Simulation summary

* Mg6Pd2Zn [P-3m1]: r²SCAN (remark: metallic, and in good metals electrons carry most of the heat) ratio of bulk to shear moduli (K/G) 2.14, longitudinal acoustic velocity 4.91 km/s, v<sub>t</sub> 2.63 km/s, mean sound velocity v<sub>m</sub> 2.94 km/s, characteristic Debye temperature Θ 335 K, theoretical minimum κ<sub>L</sub> 0.83 W/(m·K)
* YMgInAl [Pmmm]: r²SCAN (remark: metallic, and in good metals electrons carry most of the heat) ratio of bulk to shear moduli (K/G) 1.22, longitudinal acoustic velocity 5.27 km/s, v<sub>t</sub> 3.30 km/s, mean sound velocity v<sub>m</sub> 3.64 km/s, characteristic Debye temperature Θ 384 K, theoretical minimum κ<sub>L</sub> 0.83 W/(m·K)